DFT results

Formula; Symmetry; Method; Remark; Result
BiZrHfSb; P-6m2; r2SCAN+rVV10; -; "optical absorption per unit volume of a small spherical particle in water between 400 and 700 nm 13 μm²/μm³; optical absorption per unit volume of a small spherical particle in water between 700 and 1350 nm 5.5 μm²/μm³"
Sn₃La₈Sb₃; C2; r2SCAN+rVV10; -; "mean Bader basin volume V_Bader of La 26.0 Å³; mean Bader basin volume V_Bader of Sn 42.5 Å³; mean Bader basin volume V_Bader of Sb 42.1 Å³"
Mg3OsO6; R-3; DFT (r2SCAN); -; net magnetization 0.20 μB/atom
Sr2HgF8; Immm; DFT (r2SCAN); -; enthalpy of formation -2.76 eV per atom
Zn₂PtZr; Cmcm; DFT (r2SCAN); -; "R at λ = 450 nm 51 %; R at λ = 550 nm 55 %; R at λ = 633 nm 54 %; R at λ = 650 nm 54 %"
C₅H₁₀N₂S₅; P-1; hybrid DFT (HSE06); -; "computed Eg (direct) 4.11 eV; computed fundamental gap including spin–orbit effects 4.07 eV"
Bi₂InCa₃N; Immm; r2SCAN+rVV10; -; "minimum indium–nitrogen bond distance d_min 2.33 angstrom; minimum calcium–nitrogen bond distance d_min 2.38 angstrom; minimum calcium–bismuth bond distance d_min 3.26 angstrom"
RbCeCoO4; P21/m; r2SCAN+U; -; average cobalt spin moment with its induced spin polarisation included 4 Bohr magnetons
ScMnPd6; P4/mmm; DFT (r2SCAN); -; "ωp 3.94 eV; RMS Fermi velocity 3.30 ×10⁵ m/s; ρ0 × λ 13.3 ×10⁻¹⁶ Ω m²; lowest free-carrier plasma energy 3.19 eV; max. plasma freq. 4.27 eV; ρλ product along the best axis 12.0 ×10⁻¹⁶ Ω m²"
NiPt2Cu; P4/mmm; DFT (r2SCAN); -; "interband contribution to ε2 at 3 eV 12; interband contribution to ε2 at 5 eV 4.9"
CrZn5; Cmmm; DFT (r2SCAN); -; "Vzz(Cr) -1.28 ×10²¹ V/m²; quadrupole asymmetry parameter for chromium 0.63; unsigned quadrupole coupling constant (QCC) of Cr 4.63 MHz; highest zero-field quadrupole resonance frequency of the Cr nuclei 2.46 MHz"
ordered YSb₀.₇₅P₀.₂₅; Cmmm; r2SCAN+rVV10; -; enthalpy of formation -1.48 eV per atom
YSc2Al9; P4/mmm; DFT (r2SCAN); -; "shear elastic modulus 76.3 GPa; modulus of elasticity 178 GPa; Poisson ratio (ν) 0.17; density 3.29 g/cm^3; hydrostatic bulk modulus 89.5 GPa; universal anisotropy 0.00"
CsLaSnSe3; P21/m; r2SCAN+rVV10; -; "E_above_hull 28 meV/atom; E_coh 4.29 eV per atom; density 4.70 g/cm^3; E_form (SOC) -1.526 eV per atom"
SnZn₄Pt₃Sr₂; P-4m2; DFT (r2SCAN); -; "width of the hyperbolic frequency range 0.00 eV; average interband ε₂ between 800 and 2500 nm 35"
SnPt₁₅Mn₄; P4/mmm; DFT (r2SCAN); -; volume 15.2 A^3/atom
Tc₂FeKO₈; C2/m; r2SCAN+U; -; volume 16.6 A^3/atom
Co₉Si₄B₂; I-42m; DFT (r2SCAN); -; "PDOS(EF) of cobalt 3d orbitals per eV per atom of Co 0.35; PDOS(EF) of silicon 3p orbitals per eV per atom of Si 0.12; PDOS(EF) of boron 2p orbitals per eV per atom of B 0.10"
LaInAl3; Imma; DFT (r2SCAN); -; "unsigned quadrupole coupling constant (QCC) of In 198 MHz; highest zero-field quadrupole resonance frequency of the In nuclei 31.2 MHz"
perovskite-type Rh₃SmB; -; DFT (r2SCAN); metallic, and in good metals electrons carry most of the heat; "B/G 2.16; longitudinal speed of sound 5.40 km/s; transverse acoustic velocity 2.89 km/s; Debye-averaged speed of sound 3.23 km/s; Debye temp. 391 K; minimum phonon thermal conductivity 1.0 W/m-K"
Fe₅MoTi₂B₂; P4/mbm; DFT (r2SCAN); -; bulk modulus B0 273 GPa
SrY2H8; Immm; DFT (r2SCAN); -; "E_above_hull 35 meV/atom; E_coh 3.28 eV per atom; density 4.01 g/cm^3"
C₁₃H₉CdN₅S₅; P-1; r2SCAN+rVV10; -; "E_above_hull 249 meV/atom; E_coh 4.86 eV per atom; density 1.88 g/cm^3"
Au₇Sb; C2/m; DFT (r2SCAN); -; electronic density of states at the Fermi level N(EF) 0.28 per eV per atom